DFT results

| Formula | Symmetry | System | Functional | Calculated band gap [eV] | lab value |
|---|---|---|---|---|---|
| ordered Sc0.5Al0.5N | P4/mmm, tetragonal | under 3 GPa | sX-LDA | 1.55 | - |
| CaSe3 | Pc, monoclinic | constrained to the BaSe3 lattice | rev-vdW-DF2 | 0.62 | - |
| Co2AgAl | P3m1, trigonal | - | HSE | 0.00 | - |
| YAgO2 | P63/mmc, hexagonal | - | HSE | 3.88 | - |
| Nb4AuSiC2 | P-6m2, hexagonal | - | HSE | 0.00 | - |
| AgCuZnGeTe4 | I-4, tetragonal | biaxially strained by +1.5% in the (001) plane | LDA | 0.00 | - |
| VB2 | P63/mmc | - | r²SCAN | 0.00 | VB2 (phase not stated): band gap = 0 eV (metallic, no gap) |
| ordered AlAs0.4Sb0.6 | R3m, rhombohedral | constrained to the Ga5As2Sb3 lattice | GW (G0W0 from r²SCAN) | 1.43 | - |